Q: What does SevenNet-0 (machine-learned potential) give for substitutional N on the O site (N_{O}) in copper monoxide (CuO) (space group P42/mmc) (substitution level 1/16)?
A: The substitution energy is 2.64 eV.

Q: What does SevenNet-l3i5 (machine-learned potential) give for substitutional O on the N site (O_{N}) (next to 5 Sc and 1 Y) in yttrium scandium nitride (YSc2N3) (space group Cmcm) (substitution level 1/12)?
A: The substitution energy is -3.12 eV.

Q: What does MACE-MPA-0 (machine-learned potential) give for Sc substituting for Nb (site 1 of 2) in Ta3Nb2VC3 (space group P3m1) (1 in 8)?
A: The substitution energy is 0.23 eV.

Task: estimate the DFT (LDA) result for substitutional In on the Ge site (In_{Ge}) in Ru4GeSi3 (space group R3) (substitution level 1/4) (remark: doubtful: it includes the strain energy of another functional's geometry).
Answer: substitution energy 1.54 eV

Task: estimate the DFT-PBEsol result for substitutional Ga on the Cd site (Ga_{Cd}) in cadmium tin fluoride (CdSnF6) (space group R-3) (substitution level 1/4).
Answer: substitution energy 0.14 eV

Task: estimate the SevenNet-l3i5 (machine-learned potential) result for Se substituting for Cl (next to 3 Ca and 3 Sr) in BaSrCa2N2Cl2 (space group R3m) (1 in 8).
Answer: substitution energy 1.11 eV

Task: estimate the r2SCAN+D3(BJ) result for Sb substituting for Te (site 1 of 4) in MoTe4Br (space group P-1) (1 in 16).
Answer: substitution energy 0.86 eV

Task: estimate the MACE-MPA-0 (machine-learned potential) result for Zn substituting for Pt in RuIrPtNiAl4 (space group Pmmm) (1 in 4).
Answer: substitution energy 1.94 eV

Q: What does PET-MAD-S 1.6 (machine-learned potential) give for substitutional Hf on the Zr site (Hf_{Zr}) in rock-salt zirconium(IV) carbide (substitution level 1/16)?
A: The substitution energy is -0.15 eV.

Q: What does DFT-PBEsol give for substitutional Zn on the In site (Zn_{In}) in intermetallic Sc6CdIn (space group P-6m2) (substitution level 1/6)?
A: The substitution energy is 0.83 eV.

Task: estimate the DFT-PBE result for substitutional Bi on the Te site (Bi_{Te}) in Cd2SeTe (space group P3m1) (substitution level 1/9).
Answer: substitution energy 1.83 eV

Task: estimate the DFT-PBE result for substitutional W on the Ta site (W_{Ta}) (site 1 of 2) in lanthanum yttrium tantalum oxide (LaYTa2O8) (space group P2) (substitution level 1/4) (remark: doubtful: it includes the strain energy of another functional's geometry).
Answer: substitution energy 3.67 eV

Q: What does MACE-MPA-0 (machine-learned potential) give for substitutional Cd on the In site (Cd_{In}) in intermetallic Ir3In (space group Pm-3m) (substitution level 1/8)?
A: The substitution energy is 0.89 eV.

Task: estimate the MACE-MPA-0 (machine-learned potential) result for substitutional Zn on the Sn site (Zn_{Sn}) in yuanjiangite (AuSn) (substitution level 1/16).
Answer: substitution energy 0.27 eV

Q: What does PET-OMat-S (machine-learned potential) give for I substituting for Se in a sheet of GaSe (1 in 18)?
A: The substitution energy is 0.76 eV.

Q: What does MACE-MPA-0 (machine-learned potential) give for substitutional Sb on the Te site (Sb_{Te}) (site 8 of 8) in tungsten molybdenum tin telluride (WMo2SnTe8) (space group Pm) (substitution level 1/16) (remark: doubtful: it includes the strain energy of another functional's geometry)?
A: The substitution energy is 0.77 eV.